Crystal; Space group; Case; Method; Remark; Result
beryllium telluride; F-43m; (111)[11-2] shear loading, all other σ_ij = 0; DFT-r2SCAN; -; "strain energy (at 42% shear strain) 279.9 meV/atom; strain energy (at 45.5% shear strain) 315.4 meV/atom"
F_O defect in a-In-Ga-Zn-O with a cation ratio of In:Ga:Zn = 1:4:1; -; O site originally coordinated by three Ga at 1.82, 2.03 and 2.18 Å and one In at 2.34 Å; HSE06 (relaxed in HSE06); "a learned potential made the glass; not checked against measurements; one site in one model"; transition level below conduction band (+1/-1) -0.19 eV
gas-phase ion-pair formation e⁻ + PtCl2(PMe3) → PtCl(PMe3)⁺ + Cl⁻ + e⁻; -; -; ωB97M-V//ωB97X-D3(BJ); not checked against measurements; thermochemical threshold energy at 0 K 7.38 eV
amorphous 2:1:1 indium-gallium-zinc oxide; -; O atom (neighbours In at 2.03 Å (which has 5 O), In at 2.10 Å (6 O), In at 2.12 Å (6 O)), non-defective cell, melt-quench realization 6, spectrum broadened by 1 eV, photon energies calibrated using the experimental ZnO peak; LAK with a full core hole on r²SCAN geometries; "such values missed their lab check; a learned potential made the glass"; "onset of the O K-edge absorption (where the cross-section reaches 0.25 Mb) 531.39 eV; centroid of the O K-edge absorption (over 528 to 548 eV) 538.42 eV; peak energy of the O K-edge absorption (1st of 3 peaks) 533.6 eV; peak energy of the O K-edge absorption (2nd of 3 peaks) 538.7 eV; peak energy of the O K-edge absorption (3rd of 3 peaks) 545.1 eV"
the aqueous conversion of [Ge(H2PO4)(H2O)3]⁺ (seesaw, singlet, ligand bound by 1 phosphoryl O, protonated at phosphoryl O ×2) to [Ge(H2PO4)(H2O)2]⁺ (trigonal pyramidal, singlet, ligand bound by 1 phosphoryl O, protonated at phosphoryl O ×2); -; "balanced by liquid water; ligand, in any protonation state: phosphate"; LC-ωPBE-D3(BJ)/SMD//B3LYP-D4 with no outer waters; not checked against measurements; standard Gibbs energy change at 25 °C 7.7 kJ/mol
the gas-phase ligand exchange SiBr3CH3 + Al(CH3)3 → SiBr2(CH3)2 + Al(CH3)2Br; -; -; transition-state theory with Eckart tunneling on ωB97M-V//ωB97X-D3(BJ); not checked against measurements; "log10 of the reaction probability per collision (100 °C, high-pressure limit) -18.0; log10 of the reaction probability per collision (200 °C, high-pressure limit) -15.5; log10 of the reaction probability per collision (300 °C, high-pressure limit) -13.9; log10 of the reaction probability per collision (400 °C, high-pressure limit) -12.7"
gas-phase ion-pair formation e⁻ + P(NH2)(NHtBu)2 → P(NHtBu)2⁺ + NH2⁻ + e⁻; -; -; ωB97M-V//ωB97X-D3(BJ); not checked against measurements; thermochemical threshold energy at 0 K 7.90 eV
near-interfacial O_i defect in the a-Al2O3/single-layer MoS2 heterostructure; -; 5.5 Å from interface 1 in a-Al2O3, coordinated by 2 Al and 1 O in the +1 charge state and by 3 Al in the -2 charge state; HSE06+D3(BJ); "one site in one model; a metastable level; not converged with the cell's size; its depth differs with its charge; this method missed its lab check"; "transition level above valence band of monolayer MoS2 (-1/-2) 0.81 eV; transition level below conduction band of monolayer MoS2 (-1/-2) 1.31 eV; transition level above valence band of amorphous Al2O3 (-1/-2) 1.59 eV; transition level below conduction band of amorphous Al2O3 (-1/-2) 3.84 eV"
cubic yttrium oxide; -; (La_Y + V_Y) complex, lowest-energy structure on the migration pathway; DFT-HSE06; "a rival form or path lies close; not checked against measurements"; "relaxation volume (charge -3, Fermi level at the valence band top) 22.4 Å³; relaxation volume (charge -3, Fermi level at the conduction band bottom) 8.5 Å³"
clean Cu(111); -; one impact of a neutral 25 eV F atom, arriving at 90° to the surface plane, directed at a point 0.1 Å from the highest copper atom, line of approach 0.10 Å from top Cu and 1.36 Å from Cu 2.1 Å down from the top, target at 0 K, depths beneath the host's outermost atom, negative toward the vacuum; r²SCAN molecular dynamics; "the pseudopotentials make the closest collision's repulsion too low; one trajectory, not a mean"; kinetic energy of the slab (at 575.2 fs) 3.76 eV
Pbcn-phase Hf0.5Zr0.5O2 supercell with substitutional doping of 3.12 Al per 100 cations and 1.56 H per 100 anions; -; stress-free, Zr16Hf15AlO63H SQS supercell, one configuration; r²SCAN+rVV10; -; "mean Bader charge of Al 2.58 e; mean Bader charge of Hf 2.73 e; mean Bader charge of Zr 2.70 e; mean Bader charge of O -1.37 e; mean Bader charge of H -0.66 e"
oxidation of the Si-C bond of Si(OH)F2-CH3 (model cluster, low-k organosilicate) by aqueous PAA; -; multistep oxidation in 1 M etchant with 3 extra explicit solvent waters; r²SCAN-D4/SMD//B3LYP-D4; this method missed its lab check; "Gibbs energy barrier at 25 °C (largest rise from the reactants or any minimum reached first) 85.5 kJ/mol; log10 of the Eyring rate per bond in s⁻¹ (25 °C, 1 mol/L of etchant) -2.2"
amorphous Ga-Zn oxide (Ga:Zn = 1:1); -; "O atom (bonded to 1 Ga and 3 Zn; 2.60 Å from the defect) at an O vacancy (charge 0; the missing O was bonded to 1 Ga and 3 Zn; nearest metals Zn at 1.4 Å, Zn at 1.8 Å, Zn at 2.1 Å, Ga at 2.2 Å and Ga at 3.5 Å)"; LAK on r²SCAN geometries; "such values missed their lab check; a learned potential made the glass; the sign means little, as η is near 1"; quadrupole coupling C_Q of ¹⁷O -2.48 MHz
gaseous GaMe2(PH3)⁻; -; singlet, in loosely held pieces, anion of: dimethyl(phosphine)gallium; ωB97X-D3(BJ); -; zero-point energy 2.524 eV
amorphous indium-zinc oxide (1:5 In:Zn); -; Zn atom (bonded to 4 O at 1.99 to 2.09 Å) (the higher in coupling of 2 such), melt-quench model no. 6, without defects; r²SCAN with semicore states; "such values missed their lab check; a learned potential made the glass; the sign means little, as η is near 1"; quadrupole coupling C_Q of ⁶⁷Zn -16.9 MHz
amorphous indium-gallium oxide (3:1 In:Ga); -; "13 O atoms (those within 4 Å of the defect) at an O vacancy (charge 0; the missing O was bonded to 3 In and 1 Ga; nearest metals In at 1.8 Å, In at 2.0 Å, Ga at 2.1 Å, In at 2.7 Å and Ga at 3.7 Å)"; DFT-r2SCAN; "not checked against measurements; a learned potential made the glass; it may ionize in a larger cell"; mean initial-state O 1s binding-energy shift (relative to the same atoms without the defect) 0.04 eV